Computed values

Crystal; Symmetry; System; Functional; Result
Ru2IrCo3Ni2; Pmmm; +0.75% biaxial strain in the (001) plane; DFT (PBEsol); "electronic density of states near the Fermi level (within about 0.2 eV) 1.226 states/eV per atom; spin polarisation in the vicinity of the Fermi level -10.87 %; largest single-site spin moment (m_max) 1.577 μB; strain energy 1.458 meV per atom; average in-plane stress (σxx + σyy)/2 (tensile > 0) 2.818 GPa"
MgCo2Ge; P4/mmm; -; DFT (PBEsol); "electronic density of states near the Fermi level (within about 0.2 eV) 0.505 states/eV per atom; ⟨vF⟩ 2.232 10⁵ m/s; spin polarisation in the vicinity of the Fermi level -0.33 %; modulus of rigidity (Hill average) 80.80 GPa; Hill-averaged Young's modulus 207.8 GPa; elastic tensor component C11 287.3 GPa"